Computed values

The ligand transfer F* + HCl → Cl* + HF, which hands Cl to a top Hf atom (originally bonded to 6 F) on HfF4(-111) (1.78 nm² cell) was studied in RPBE//r²SCAN+rVV10 (remark: not checked against measurements), where its energy of the most strongly bound state found (relative to the separated reactants) equals 0.16 eV and its reaction energy (from the most strongly bound state found to the separated products) equals 0.14 eV.

Within ωB97M-V//r²SCAN+rVV10, the ligand transfer F* + SiCl4 → Cl* + SiFCl3, which hands Cl to a top Sc atom (originally bonded to 5 F) on ScF<sub>3</sub>(100) at its fivefold site (surface area of 1.62 nm² per cell) (remark: not checked against measurements) is found to have an energy of the most strongly bound state found (relative to the separated reactants) of -1.39 eV and a reaction energy (from the most strongly bound state found to the separated products) of 0.85 eV.

Within r²SCAN+rVV10, the ligand transfer F* + ZrCl4 → Cl* + ZrFCl3, which hands Cl to a top Zn atom (originally bonded to 4 F and 1 O) on fluorinated wurtzite ZnO(10-10), with 11.9 F per nm² (1.34 nm² cell) (remark: not checked against measurements; the surface is metastable, as it has a lower form) is found to have an energy of the most strongly bound state found (relative to the separated reactants) of -2.87 eV and a reaction energy (from the most strongly bound state found to the separated products) of 2.10 eV.

Within ωB97M-V//r²SCAN+rVV10, the ligand transfer F* + HBr → Br* + HF, which hands Br to a top Ca atom (originally bonded to 7 F) on CaF<sub>2</sub>(111) surface (surface area of 1.52 nm² per cell) (remark: not checked against measurements) is found to have an energy of the most strongly bound state found (relative to the separated reactants) of -0.86 eV and a reaction energy (from the most strongly bound state found to the separated products) of 0.58 eV.

The ligand transfer F* + HBr → Br* + HF, which hands Br to a top La atom (originally bonded to 9 F) on LaF3(0001) (1.33 nm² cell) was studied in r²SCAN+rVV10 (remark: not checked against measurements), where its energy of the most strongly bound state found (relative to the separated reactants) equals -1.11 eV and its reaction energy (from the most strongly bound state found to the separated products) equals 0.88 eV.

The ligand transfer F* + SiHCl(CH3)2 → H* + SiFCl(CH3)2, which hands H to a top Ga atom (originally bonded to 3 F and 2 O) on (010) surface of fluorinated β-Ga<sub>2</sub>O<sub>3</sub>, 11.6 F atoms/nm² (surface area of 1.37 nm² per cell) was studied in rev-vdW-DF2//r²SCAN+rVV10 (remark: not checked against measurements; the surface is metastable, as it has a lower form), where its energy of the most strongly bound state found (relative to the separated reactants) equals -1.67 eV and its reaction energy (from the most strongly bound state found to the separated products) equals 0.90 eV.